First-principles data

When MoS2 (P63/mmc) is measured, the density is 5.06 g/cm³ (hexagonal, molybdenite, 288 K). r2SCAN+D4 predicts that 2H-molybdenum disulphide [No. 194] has a volumetric mass density of 4.84 g/cc and an energy above the lowest-energy combination of other phases of -251 meV atom⁻¹.
r2SCAN gives ZnGa2SnN4 [Pc] a volumetric mass density of 6.37 g/cc, an energy above the lowest-energy combination of other phases of 5 meV atom⁻¹ and a cohesive energy (E_coh) of 4.06 eV/atom.
r2SCAN gives LuTa7O19 [No. 188] a volumetric mass density of 8.75 g/cc, an energy above the lowest-energy combination of other phases of 5 meV atom⁻¹ and a cohesive energy (E_coh) of 7.40 eV/atom.
r2SCAN predicts that Li3NiS8 [No. 148] has a volumetric mass density of 2.79 g/cc, an energy above the lowest-energy combination of other phases of 127 meV atom⁻¹, a cohesive energy (E_coh) of 3.28 eV/atom and a DOS at the Fermi level of 0.51 per eV per atom.
r2SCAN+rVV10 gives GeSiH3 [No. 12] a volumetric mass density of 2.37 g/cc, an energy above the lowest-energy combination of other phases of 67 meV atom⁻¹ and a cohesive energy (E_coh) of 3.11 eV/atom.
r2SCAN predicts that ScTiRuIr [No. 216] has a volumetric mass density of 10.39 g/cc, an energy above the lowest-energy combination of other phases of 48 meV atom⁻¹, a cohesive energy (E_coh) of 6.46 eV/atom and a DOS at the Fermi level of 0.11 per eV per atom.
r2SCAN+rVV10 predicts that TlBiS4 [No. 124] (no spin) has a volumetric mass density of 6.37 g/cc, a cohesive energy (E_coh) of 3.12 eV/atom and a DOS at the Fermi level of 0.011 per eV per atom.
r2SCAN gives K3Ta2As [No. 63] a volumetric mass density of 3.25 g/cc, an energy above the lowest-energy combination of other phases of 54 meV atom⁻¹, a cohesive energy (E_coh) of 3.82 eV/atom and a DOS at the Fermi level of 0.45 per eV per atom.